{"compound": "w-aluminum nitride", "system": "Ca(Al)-Sc(Al) associate, charge 0, spin 1/2, about C1 symmetry, nucleus: N with 4 Al at 1.86 to 1.90 Å, 2.79 Å from the atom with the most spin", "method": "PBEsol on HSE06 geometries", "¹⁴N isotropic hyperfine coupling constant [MHz]": 1.77, "nitrogen-14 anisotropic hyperfine parameter (A∥ − a)/2 [MHz]": 3.39, "quadrupolar coupling constant CQ for nitrogen-14 [MHz]": 0.12, "Voronoi spin population of the atom [electrons]": 0.063}
{"compound": "wurtzite gallium nitride", "space_group": "P63mc", "system": "Au(Ga) center, charge +1, spin 3/2, about C3v symmetry, nucleus: N with 3 Ga at 1.95 to 1.96 Å and 1 Au at 2.12 Å, 2.12 Å from the atom with the most spin, mean of 4 alike", "method": "r2SCAN on HSE06 geometries", "remark": "in a test radical the isotropic part was over 25% off the all-electron value", "¹⁴N isotropic hyperfine coupling constant [MHz]": 12.5, "nitrogen-14 anisotropic hyperfine parameter (A∥ − a)/2 [MHz]": 5.38}
{"compound": "BN", "space_group": "F-43m", "system": "Mg on B's site, charge 0, spin 1/2, about C3v symmetry, nucleus: N with 4 B at 1.56 Å, 4.85 Å from the atom with the most spin, mean of 3 alike", "method": "r2SCAN on HSE06 geometries", "remark": "in a test radical the isotropic part was over 25% off the all-electron value", "¹⁴N isotropic hyperfine coupling constant [MHz]": 1.20, "nitrogen-14 anisotropic hyperfine parameter (A∥ − a)/2 [MHz]": 0.88}